{"compound": "substitutional Rh at a top-layer Si site of Ni/Si-terminated NiSi(111)", "system": "lattice constants ordered b < a < c, rhodium displaced from the site upon relaxation", "method": "rev-vdW-DF2", "remark": "a host atom moved far off its site", "height of Rh above the clean surface's top atoms [Å]": -0.67, "displacement of Rh from the lattice site [Å]": 0.98, "distance from Rh to the nearest Si [Å]": 2.28, "distance from Rh to the nearest Ni [Å]": 2.53, "Bader charge of Rh [e]": -0.73, "largest displacement of a host atom [Å]": 1.47}